Computed values

According to DFT-r2SCAN, tetragonal Sc2Rh5GeB2 [No. 127] has a Rh–B nearest-neighbor distance of 2.20 Å, a Rh–Ge nearest-neighbor distance of 2.60 Å and a Sc–B nearest-neighbor distance of 2.61 Å.

At the DFT-r2SCAN level, monoclinic Pt2ZnSi2 [No. 12] shows a first-neighbor distance r(Si–Si) of 2.39 Å, a Pt–Si nearest-neighbor distance of 2.43 Å and a Pt–Zn nearest-neighbor distance of 2.65 Å.

At the DFT-r2SCAN level, trigonal CdScPuO6 [No. 163] shows a Pu–O nearest-neighbor distance of 2.00 Å, a Sc–O nearest-neighbor distance of 2.11 Å and a Cd–O nearest-neighbor distance of 2.34 Å.

According to DFT-r2SCAN, Mg8Ir4B [Fd-3m] has an Ir–B nearest-neighbor distance of 2.05 Å, a Mg–B nearest-neighbor distance of 2.63 Å and a Mg–Ir nearest-neighbor distance of 2.70 Å.

At the r2SCAN+rVV10 level, orthorhombic Ta2NiTe5 [No. 63] shows a Ni–Te nearest-neighbor distance of 2.51 Å and a Ta–Te nearest-neighbor distance of 2.73 Å.

At the DFT-r2SCAN level, hexagonal La3PdPt2Sn3 [No. 189] shows a Pd–Sn nearest-neighbor distance of 2.83 Å, a Pt–Sn nearest-neighbor distance of 2.96 Å and a La–Pt nearest-neighbor distance of 3.13 Å.

According to r2SCAN+U, triclinic Li4Cr3Ti2V3O16 [No. 1] has a Li–O nearest-neighbor distance of 1.77 Å, a V–O nearest-neighbor distance of 1.85 Å, a Ti–O nearest-neighbor distance of 1.90 Å and a Cr–O nearest-neighbor distance of 1.94 Å.

At the r2SCAN+rVV10 level, monoclinic In2U3Se6 [No. 12] shows a U–Se nearest-neighbor distance of 2.88 Å and an In–Se nearest-neighbor distance of 3.24 Å.

According to r2SCAN+U, triclinic Y2V2O7 [No. 2] has a V–O nearest-neighbor distance of 1.67 Å and an Y–O nearest-neighbor distance of 2.17 Å.

According to DFT-r2SCAN, orthorhombic ordered CaGa0.5Al1.5 [No. 25] has a Ga–Al nearest-neighbor distance of 2.58 Å, a first-neighbor distance r(Al–Al) of 2.60 Å, a Ca–Al nearest-neighbor distance of 3.21 Å and a Ca–Ga nearest-neighbor distance of 3.22 Å.

According to r2SCAN+U+rVV10, triclinic C14H28CoN2O12 [No. 2] has a H–O nearest-neighbor distance of 0.98 Å, a H–C nearest-neighbor distance of 1.08 Å, a C–O nearest-neighbor distance of 1.26 Å, a N–C nearest-neighbor distance of 1.33 Å, a first-neighbor distance r(C–C) of 1.38 Å and a Co–O nearest-neighbor distance of 2.08 Å.

At the DFT-r2SCAN level, Cu5Zn [P-62m] shows a first-neighbor distance r(Cu–Cu) of 2.54 Å and a Cu–Zn nearest-neighbor distance of 2.55 Å.